A neutral N monovacancy (site 2 of 3) in monoclinic Sc6N5 (C2/m) (supercell of 33 atoms) was studied in r2SCAN meta-GGA, where its DOS within ~0.4 eV of E_F equals 0.262 states/eV per atom.
Within r2SCAN+D3(BJ), a neutral Ge monovacancy in orthorhombic YRhGe (Pnma) (supercell of 24 atoms) is found to have a DOS within ~0.4 eV of E_F of 0.531 states/eV per atom.
Within r2SCAN meta-GGA, a neutral Zn monovacancy in tetragonal HfNbZn2 (P4/mmm) (supercell of 32 atoms) is found to have a DOS within ~0.4 eV of E_F of 0.640 states/eV per atom.
Sb substituting for Bi in Nb5Bi (C2/m) (1 in 4) was studied in TASK, where its DOS within ~0.4 eV of E_F equals 0.691 states/eV per atom.
rhombohedral Si2GeSn (R-3m) was studied in LAK, where its DOS within ~0.4 eV of E_F equals 0.021 states/eV per atom.
Within HSE03, substitutional Lu on the Ta site (site 2 of 2) in 4Hb-TaSe2 (substitution level 1/12) is found to have a DOS within ~0.4 eV of E_F of 0.455 states/eV per atom.
Substitutional Al on the Mg site (site 6 of 6) in orthorhombic Mg4YCu (Cmmm) (substitution level 1/32) was studied in r2SCAN meta-GGA, where its DOS within ~0.4 eV of E_F equals 0.493 states/eV per atom.
Within GGA-PBEsol, As substituting for Ge (9-fold site) in SmRh6Ge4 (P-6m2) (1 in 12) is found to have a DOS within ~0.4 eV of E_F of 1.027 states/eV per atom and an electron spin polarization in an energy window around E_F of 60.66 %.
Fe5Co7 (P3m1) was studied in HSE12s, where its DOS within ~0.4 eV of E_F equals 0.349 states/eV per atom, its electron spin polarization in an energy window around E_F equals -38.79 % and its largest on-site spin moment equals 3.525 μ_B.
Within GGA-PBEsol, tetragonal BaCa6Mg2 (P4/mmm) is found to have a DOS within ~0.4 eV of E_F of 1.225 states/eV per atom.
tetragonal UMoN4 (P4/mmm) was studied in GGA-PBEsol, where its DOS within ~0.4 eV of E_F equals 0.608 states/eV per atom and its ω_max(Γ) of the simulation cell equals 704.2 cm-1.
Within DFT-LDA, Ga substituting for Al (5-fold site) in Ba2MgAl3Ge4 (C222) (1 in 9) is found to have a DOS within ~0.4 eV of E_F of 0.306 states/eV per atom.